(CH₃)₃CN* + O* → CH₃C(CH₂)(CH₃)N* + OH* step on the (111) surface of Mo by r²SCAN+rVV10//rev-vdW-DF2 (remark: the same calculation in rev-vdW-DF2 missed its lab check) -> activation barrier from the separately adsorbed reactants 1.04 eV
the reaction cyclo[C(CHCH)CH(O)CHCHCHCH]* + O* → cyclo[C(CHC)CH(O)CHCHCHCH]* + OH* on Ru(10-15) by r²SCAN+rVV10//rev-vdW-DF2 (remark: the same calculation in rev-vdW-DF2 missed its lab check) -> activation barrier from the separately adsorbed reactants 1.43 eV
RhCl(PF₃)₂* + B* → Rh(PF₃)₂* + BCl* step on the (211) surface of Rh by optB88-vdW//rev-vdW-DF2 (remark: the same calculation in rev-vdW-DF2 missed its lab check; a bond is so stretched that an adsorbate may be little more than its pieces; the barrier may be far too high, as the path may not begin at the reactant's lowest pose; the path may not begin at the reactant's pose) -> activation barrier from the separately adsorbed reactants 1.32 eV